Crystal  Case  Theory  Remark  Activation energy for molecular desorption from the Arrhenius equation at 250 °C [eV]  log10 of the molecular desorption rate constant in s⁻¹ at 150 °C  log10 of the molecular desorption rate constant in s⁻¹ at 250 °C  log10 of the molecular desorption rate constant in s⁻¹ at 350 °C
OH-terminated amorphous SiO$_2$ (4.1 OH nm⁻²)  Mo(CO)6 adsorbed on a full inhibitor layer of butyltrihydroxysilane (bound by Si(nBu)(OH)3 + H* → SiC4H11O2* + H2O; 2.8 per nm²), slab cell with a surface area of 1.45 nm²  transition-state theory on HSE06-D3(BJ)//r²SCAN+rVV10  not checked against measurements; one patch of a glass that a learned potential made; the slab has a lower form; with estimated vibrations  0.60  9.2  10.6  11.5